Computed values

Formula & Case & Theory & Remark & Fermi level above the amorphous ZrO2 VBM at which charge states +2 and +1 have equal formation energy [eV] & Fermi level above the amorphous ZrO2 VBM at which charge states +1 and 0 have equal formation energy [eV] \\
\hline
an O vacancy with added NH near the interface of amorphous ZrO2 on amorphous Al2O3 & 0.1 Å into the amorphous Al2O3 from interface 1 & r²SCAN & one site in one model; a metastable level in HSE06; the same calculation in HSE06 missed its lab check & 1.43 & 0.23 \\